Simulation summary

formula  case  theory  result
Zn-decorated (10-12)[1-210] symmetric tilt grain boundary in hcp Ru  occupying Ru lattice sites, 1.46 solutes per nm²  DFT (r2SCAN)  shortest Zn-Ru distance 2.54 Å; Bader charge of the Zn solute 0.28 e; expansion normal to the boundary, relative to the clean one -0.03 Å
Zn substituting for Al at the Σ3 (112)[1-10] symmetric tilt grain boundary in CsCl-type RuAl  2.29 solute atoms per nm²  DFT (r2SCAN)  shortest Zn-Ru distance 2.57 Å; shortest Zn-Al distance 2.62 Å; Bader charge of the Zn solute 0.17 e; expansion normal to the boundary, relative to the clean one -0.01 Å